Calculated properties

| Compound | Case | Method | Remark | Result |
|---|---|---|---|---|
| wurtzite Al0.67Sc0.33N containing 16.7 at.% lanthanum relative to total cations | film orientation (0001), biaxial strain -1%, one Al24Sc16La8N48 SQS, switching path: uniform, via layered hexagonal | HSE06 on r2SCAN+rVV10 geometries | - | calculated band gap (at the transition state) 2.3 eV |
| cation-deficient wurtzite Zn0.67Mg0.33O with 2.08% of cation sites vacant to compensate Sn on 2.08% of cation sites | unstressed, disorder represented by a single Zn30Mg16SnO48 quasirandom cell | PBEsol | the same calculation in HSE06 missed its lab check | calculated band gap (counting any defect levels) 1.0 eV |
| ZrO2:Zn (Pca2₁, 3.12% cation-site substitution, 1.56% of O sites vacant for charge balance) | fully relaxed at zero stress, one Zr31ZnO63 special quasirandom structure, uniform switching path that exchanges the polar and spacer layers | HSE06 on r2SCAN+rVV10 geometries | - | calculated band gap (at the transition state) 5.3 eV |
| non-polar orthorhombic (Pbcn) HfO2 with Se on 6.25% of the anion sites | stress-free, Hf32O60Se4 cell | HSE06 on r2SCAN+rVV10 geometries | not checked against measurements | calculated band gap (counting any defect levels) 4.1 eV |
| wz-ZnO:Li,Ga with 4.17% Li and 4.17% Ga as percentages of all cation sites | σ = 0, Zn44Li2Ga2O48 SQS (one configuration), lowest path found for P reversal of 48 f.u., no constraint on the path | HSE06 on r2SCAN+rVV10 geometries | - | calculated band gap (at the transition state) 2.5 eV |
| t-Hf0.25Zr0.75O2 (space group P42/nmc) with uncompensated vacancies on 4.69% of the O sublattice | unstressed, disorder represented by a single Zr24Hf8O61 quasirandom cell | HSE06 on r2SCAN+rVV10 geometries | not checked against measurements | calculated band gap (counting any defect levels) 1.5 eV |
| periodic anatase TiO2/ZrO2 (100) heterostructure | fully relaxed P21/m cell, repeat of 1 + 1 cation layers | HSE06 on r2SCAN+rVV10 geometries | not checked against measurements | calculated band gap 4.2 eV |
| 8-formula-unit perovskite SrTiO3 cell containing 2 Gd in place of Sr and 1 vacant Sr site | stress-free orthorhombic cell (Pmm2), most stable ordering examined | DD-PBE0 on r2SCAN+rVV10 geometries | not checked against measurements; 4f levels left out | calculated band gap 3.5 eV |
| tetragonal (P42/nmc) Hf0.5Zr0.5O2 with Lu on 12.5% of the cation sites and Nb on 12.5% of the cation sites | stress-free, one quasi-random Hf12Zr12Lu4Nb4O64 cell | HSE06 on r2SCAN+rVV10 geometries | not checked against measurements | calculated band gap (counting any defect levels) 4.8 eV |
| AlN:Mg,O (layered hexagonal, planarity enforced, Mg = 8.33% of cations, O = 8.33% of anions) | unstressed, disorder represented by a single Al44Mg4N44O4 quasirandom cell | HSE06 on r2SCAN+rVV10 geometries | this method missed its lab check | calculated band gap (counting any defect levels) 4.5 eV |
| rutile TiO2 with 2 La for Ti and 1 O vacancy in 8 formula units | lowest arrangement found, (101) film clamped to the lattice of SnO2, space group P1 | HSE06 on r2SCAN+rVV10 geometries | not checked against measurements; the rutile cell is probably only metastable; the rutile cell is partly reconstructed; for one orientation of the dopants | calculated band gap 4.5 eV |
| polar orthorhombic (Pca21) HfO2 with Ca on 3.12% of the cation sites and compensating vacancies on 1.56% of the O sites | clamped to the polar phase's (001) plane at -2% biaxial strain, in its own lowest orientation, one quasi-random Hf31CaO63 cell | HSE06 on r2SCAN+rVV10 geometries | not checked against measurements | calculated band gap (counting any defect levels) 5.3 eV |
| perovskite BaZrO3 | (001) film at +3% biaxial strain, space group Ima2 | HSE06 on r2SCAN+rVV10 geometries | not checked against measurements; its symmetry isn't settled | calculated band gap 4.5 eV |
| HfO2:Ni (Pca2₁, 3.12% cation-site substitution, 1.56% of O sites vacant for charge balance) | fully relaxed at zero stress, one Hf31NiO63 special quasirandom structure, uniform switching path that exchanges the polar and spacer layers | HSE06 on r2SCAN+rVV10 geometries | another path to the same state is lower | calculated band gap (at the transition state) 4.5 eV |
| P21/c monoclinic phase of Hf0.5Zr0.5O2 with Sm dopants at 6.25% of cation sites and charge-neutralizing O vacancies at 1.56% of sites | unstressed, disorder represented by a single Hf15Zr15Sm2O63 quasirandom cell | LDA | not checked against measurements; 4f levels left out | calculated band gap (counting any defect levels) 3.7 eV |
| antipolar orthorhombic (Pbca) ZrO2 with Ba on 3.12% of the cation sites and compensating vacancies on 1.56% of the O sites | clamped to the polar phase's (111) plane at +1% biaxial strain, in its own lowest orientation, one quasi-random Zr31BaO63 cell | r2SCAN | not checked against measurements | calculated band gap (counting any defect levels) 4.2 eV |